We ran PBE on LiFeS2 [#164] (under +5.4% shear between [0001] and [1-100]) and found that its calculated electronic band gap is 0.00 eV.

When Ge2N2O [#36] is calculated with revTPSS, the calculated electronic band gap is 2.79 eV.

We ran HSE06@PBE on a sheet of Sb4S3SeTe2 (+2.4% uniaxial strain in its plane, at right angles to a shortest lattice vector, other dimensions held) and found that its calculated electronic band gap is 0.98 eV.

When ordered In0.5Ga0.5P [#156] is calculated with PBE0, the calculated electronic band gap is 2.24 eV. Experiment gives In0.5Ga0.5P (phase not stated) a band gap of 1.86 eV (lattice-matched to GaAs; varies with ordering).

We ran PBEsol on AgSbSSe [#11] and found that its calculated electronic band gap is 0.00 eV.

When Al5P3Sb2 [R3m] is calculated with PBE, the calculated electronic band gap is 0.44 eV.

When ZrSnSe4 [#10] (+3% (100) biaxial strain, out-of-plane dimension fixed) is calculated with PBE+D3(BJ), the calculated electronic band gap is 0.00 eV.

When ZnSnO3 [#155] is calculated with PBE, the calculated electronic band gap is 1.23 eV. Experiment gives ZnSnO3 (phase not stated) a band gap of 3.5 eV (1e+20 carriers per cm³).